First-principles data

compound & symmetry & case & functional & oxygen-17 hyperfine interaction tensor eigenvalue closest to zero [MHz] & ¹⁷O A-tensor eigenvalue of intermediate magnitude [MHz] & ¹⁷O A-tensor eigenvalue of largest magnitude [MHz] & A$_{iso}$^core(¹⁷O) [MHz] \\
\hline
monoclinic hafnium oxide & P2$_{1}$/c, monoclinic & point defect Ti$_\text{Hf}$, charge +1, spin 1/2, about C1 symmetry, nucleus: O with 3 Hf at 2.05 to 2.12 Å, 2.73 Å from the atom with the most spin & DFT-HSE06 & 1.41 & 1.72 & -10.1 & 3.10 \\